Calculated properties

C7H4OCl2 [P21] / r2SCAN+rVV10 / mean electron mass: 3.40 m_e
In4 Sc1 Y3 [P4/mmm] / r2SCAN (remark: metallic, and in good metals electrons carry most of the heat) / bulk over shear modulus: 2.47 / longitudinal sound speed: 3.94 km/s / transverse sound speed: 2.02 km/s / mean sound speed: 2.27 km/s / Debye temperature: 229 K / minimum lattice thermal conductivity: 0.51 W/(m K)